formula; system; theory; remark; result
CH3NCH2 on the Al/Sc-terminated (111) surface of Al3Sc; -; rev-vdW-DF2; -; "shortest interfacial C–Al bond, adsorbate C to surface Al 2.13 Å; shortest interfacial C–Sc bond, adsorbate C to surface Sc 2.39 Å; shortest interfacial N–Al bond, adsorbate N to surface Al 1.94 Å; shortest interfacial N–Sc bond, adsorbate N to surface Sc 2.21 Å; length of the longest C-H bond within the adsorbed species 1.12 Å; length of the longest C-N bond within the adsorbed species 1.47 Å"
amorphous Al2O3 film with Mo(110) top and bottom electrodes and 6.2 × 10¹⁴ cm⁻² of extra oxygen; "Mo atom (bonded to 9 Mo at 2.59 to 3.14 Å; in the electrode's outer plane) in a stack"; r2SCAN; "one small model of the interface; the stack has a lower, rebuilt form"; q_Bader(Mo) in the ground state 0.02 e